First-principles data

The (101) face of La-Y-Ag compound LaY<sub>4</sub>Ag (space group No. 123) (10.4 Å thick layer) was studied in HISS+SOC, where its theoretical band gap equals 0.00 eV.